When one HCl molecule in amorphous SiO2 (at one cell's bottleneck, in a ring of 9 Si and 9 O atoms, centred 2.51 Å from the nearest atom of the undisturbed glass, closest contact H to O 1.70 Å) is calculated with r²SCAN+rVV10 (remark: not checked against measurements; a learned potential made the glass), the E_TS − E_gas for permeation (TS: highest point of the easiest path through the glass, gas: free-gas reference state) is 0.11 eV, the energy barrier for diffusion along the easiest path through the glass (highest point minus lowest-energy site) is 0.53 eV and the ZPE-corrected minus uncorrected permeation barrier is 0.06 eV.

When one Ne atom in organosilicate glass (SiCOH) with two methyl groups to three Si (modelled as Si27C18O45H54) (at one cell's bottleneck, in a ring of 13 Si and 13 O atoms, centred 1.42 Å from the nearest atom of the undisturbed glass, closest contact Ne to H 2.31 Å) is calculated with PBE0-D3(BJ) on r²SCAN+rVV10 geometries (remark: not checked against measurements; the glass is a bond-switching model), the E_TS − E_gas for permeation (TS: highest point of the easiest path through the glass, gas: free-gas reference state) is 0.21 eV and the energy barrier for diffusion along the easiest path through the glass (highest point minus lowest-energy site) is 0.31 eV.